LiGaMo2O8(001) [#2] was studied in DFT-r2SCAN, where its surface energy σ equals 0.36 J m-2.

Li6Au(100) [#63] was studied in DFT-r2SCAN, where its surface energy σ equals 0.51 J m-2.